First-principles data

Within DFT (LDA), Si$_3$C$_2$ (No. 160) (-1.5% biaxial strain in the (0001) plane) is found to have a DOS near E$_F$ (about ±0.2 eV) of 0.159 states/eV per atom.
Within DFT-PBEsol, PtNi$_3$Ge$_4$ (No. 65) (at 6 GPa) is found to have a DOS near E$_F$ (about ±0.2 eV) of 0.460 states/eV per atom.
Within r²SCAN+rVV10, NbMoS$_3$Se (No. 156) is found to have a DOS near E$_F$ (about ±0.2 eV) of 0.434 states/eV per atom.
Within DFT-PBEsol, rock-salt GeC (Fm-3m) (+3% biaxial strain in the (001) plane, other dimensions held) is found to have a DOS near E$_F$ (about ±0.2 eV) of 0.455 states/eV per atom, a mean carrier speed at the Fermi energy of 7.040 10⁵ m/s, an E(ε) − E(0) of 21.36 meV per atom and a mean biaxial stress (tension positive) of 11.38 GPa.
HfTi$_3$Si$_4$ (No. 47) was studied in DFT-r2SCAN, where its DOS near E$_F$ (about ±0.2 eV) equals 0.518 states/eV per atom.
Within DFT-PBE, AlCu (No. 65) is found to have a DOS near E$_F$ (about ±0.2 eV) of 0.273 states/eV per atom and a mean carrier speed at the Fermi energy of 8.801 10⁵ m/s.
Within DFT-PBE, WRu$_2$N$_3$ (No. 187) is found to have a DOS near E$_F$ (about ±0.2 eV) of 0.712 states/eV per atom.
RuMn (No. 65) was studied in WC (remark: not the ground state), where its DOS near E$_F$ (about ±0.2 eV) equals 1.407 states/eV per atom, its mean carrier speed at the Fermi energy equals 3.286 10⁵ m/s, its spin polarization near the Fermi level equals 43.44 % and its maximum atom-resolved spin moment equals 2.814 μ_B.
tungsten tetraboride (No. 71) (+1.5% biaxial strain in the (001) plane) was studied in LDA (VWN), where its DOS near E$_F$ (about ±0.2 eV) equals 0.086 states/eV per atom.
L12 LuAl3 (Pm-3m) was studied in WC, where its DOS near E$_F$ (about ±0.2 eV) equals 0.331 states/eV per atom.
CdHg$_2$ (No. 191) was studied in DFT-PBE (remark: doubtful), where its DOS near E$_F$ (about ±0.2 eV) equals 0.284 states/eV per atom and its mean carrier speed at the Fermi energy equals 9.644 10⁵ m/s.
AuNiIn (No. 194) was studied in DFT (LDA), where its DOS near E$_F$ (about ±0.2 eV) equals 0.446 states/eV per atom.
β-tin Si (I41/amd) was studied in DFT (LDA), where its DOS near E$_F$ (about ±0.2 eV) equals 0.351 states/eV per atom, its mean carrier speed at the Fermi energy equals 12.77 10⁵ m/s, its polarization-averaged intraband plasma energy equals 10.65 eV, its unscreened plasma energy in the basal plane equals 10.54 eV, its Drude plasma energy ħω_p along the c axis equals 10.85 eV and its (ρλ)_avg over directions equals 6.127 10⁻¹⁶ Ω m².
HfTa$_2$Ge$_6$ (No. 21) (-3% biaxial strain in the (100) plane, other dimensions held) was studied in SCAN, where its DOS near E$_F$ (about ±0.2 eV) equals 0.225 states/eV per atom.
Within DFT-r2SCAN, Ru9Rh (P-6m2) (-3% biaxial strain in the (0001) plane) is found to have a DOS near E$_F$ (about ±0.2 eV) of 0.774 states/eV per atom, an E(ε) − E(0) of 59.32 meV per atom and a mean biaxial stress (tension positive) of -24.97 GPa.
Within SCAN, W$_3$Ni$_2$Al$_4$ (No. 21) is found to have a DOS near E$_F$ (about ±0.2 eV) of 0.697 states/eV per atom.